DFT results

zinc-blende GeSi
functional: r2SCAN + SOC
valence split off energy: 0.18 eV
valence spin splitting: 0.00 meV
conduction spin splitting: 0.00 meV

cubic Y12Co6Sb (Im-3, #204)
functional: r2SCAN
mean Bader basin volume (Y): 20.1 Å³
mean Bader basin volume (Co): 26.3 Å³
mean Bader basin volume (Sb): 47.2 Å³

Ba2Pt8Ge (Amm2)
functional: r2SCAN
states at the Fermi level per eV per atom of its element (Ba 5d): 0.12
states at the Fermi level per eV per atom of its element (Pt 5d): 0.47
states at the Fermi level per eV per atom of its element (Ge 4s): 0.032
states at the Fermi level per eV per atom of its element (Ge 4p): 0.23

monoclinic NaYZnSe3 (P2_1/m, #11)
functional: r2SCAN+rVV10 shifted to the HSE06 gap
refractive index at long wavelengths: 2.35
electronic permittivity: 5.54
refractive index at 589 nm: 2.50
birefringence at long wavelengths: 0.115
birefringence at 589 nm: 0.152
Abbe number: 12

hexagonal Zr2AsTe (P6_3/mmc, #194)
functional: r2SCAN
permittivity at 633 nm (ε1): 2.3
permittivity at 633 nm (ε2): 14

tetragonal ZrTi3Fe2 (P4/mmm, #123)
functional: r2SCAN
states at the Fermi level: 0.91 per eV per atom

monoclinic Hf2NiP (P2_1/m, #11)
functional: r2SCAN
colour CIELAB (L*): 71
colour CIELAB (a*): 3
colour CIELAB (b*): 3
colour CIELAB (C*): 4

trigonal Y2MgPd3 (P-3m1, #164)
functional: r2SCAN
colour CIELAB (L*): 79
colour CIELAB (a*): 8
colour CIELAB (b*): 23
colour CIELAB (C*): 24

hexagonal LaAuAl (P-6m2, #187)
functional: r2SCAN
formation energy: -0.79 eV/atom

Rb3Sc3NpS8 (R-3m), 237Np Mössbauer spectrum
functional: r2SCAN+rVV10
isomer shift against NpAl2 (Np): -5 mm/s

Fr2PtSe2 (Immm)
functional: r2SCAN+rVV10
mean Bader basin volume (Fr): 38.9 Å³
mean Bader basin volume (Pt): 25.3 Å³
mean Bader basin volume (Se): 30.5 Å³

cubic ZrAuZn2 (F-43m, #216)
functional: r2SCAN
permittivity at 633 nm (ε1): 0.06
permittivity at 633 nm (ε2): 19

orthorhombic Sm2Ni3Si5 (Ibam, #72)
functional: r2SCAN
formation energy: -0.81 eV/atom

monoclinic LaAcCuS4 (P2_1/m, #11)
functional: r2SCAN
electrons per atom (filled shells, La 5d): 1.8
electrons per atom (filled shells, La 4f): 0.2
band centre from the Fermi level (filled shells, La 4f): -2.09 eV
electrons per atom (filled shells, Cu 3d): 9.6
band centre from the Fermi level (filled shells, Cu 3d): -2.68 eV
electrons per atom (filled shells, Ac 6d): 1.8

La2Sn (I4/mmm)
functional: r2SCAN
permittivity at 633 nm (ε1): 2.9
permittivity at 633 nm (ε2): 23

hexagonal NbPdCu (P-6m2, #187)
functional: r2SCAN
mean Bader charge (Nb): 1.08 e
mean Bader charge (Pd): -0.82 e
mean Bader charge (Cu): -0.27 e

BiGa2S4 (P4/nnc)
functional: r2SCAN
quadrupole coupling size (S): 10.5 MHz
highest NQR line (S): 5.43 MHz

monoclinic Hf8Co2Pt (C2/m, #12)
functional: r2SCAN
unscreened plasma energy of free electrons: 1.92 eV
least unscreened plasma energy over polarisations: 1.79 eV
lowest plasmon: 16.17 eV
sunlight absorbed by an opaque piece: 44 %
daylight through a 10 nm film: 22 %
width of hyperbolic range: 0.00 eV

tetragonal Sr2NiRh4Sn3 (P-4m2, #115)
functional: r2SCAN
sizes of spin moments (with spin-orbit coupling, Ni): 0.73 μB

monoclinic CrF4 (C2/c, #15)
functional: r2SCAN+U+rVV10
Curie Weiss temperature: -5.9 K
measured: CrF4 (amorphous): Curie-Weiss temperature = -70 K

rhombohedral YMoF6 (R-3, #148)
functional: r2SCAN+U
elastic constant (C11): 24.1 GPa
elastic constant (C12): -17.2 GPa
elastic constant (C13): 6.9 GPa
elastic constant (C33): 36.5 GPa
elastic constant (C44): 23.3 GPa
elastic constant (C14): -13.7 GPa

Sr2FeSbO6 (P21/c)
functional: r2SCAN+U
electrons per atom (filled shells, O 2p): 5.2
band centre from the valence band top (filled shells, O 2p): -2.27 eV

orthorhombic Cs2Ni2PtSe4 (Fmmm, #69)
functional: r2SCAN+rVV10
mean Bader basin volume (Cs): 35.3 Å³
mean Bader basin volume (Ni): 14.4 Å³
mean Bader basin volume (Pt): 23.1 Å³
mean Bader basin volume (Se): 29.0 Å³

orthorhombic Hf2Pd8P (Immm, #71)
functional: r2SCAN
unscreened plasma energy of free electrons: 3.19 eV
least unscreened plasma energy over polarisations: 2.03 eV
sunlight absorbed by an opaque piece: 49 %
daylight through a 10 nm film: 21 %
width of hyperbolic range: 0.00 eV
mean interband ε2 from 800 to 2500 nm: 22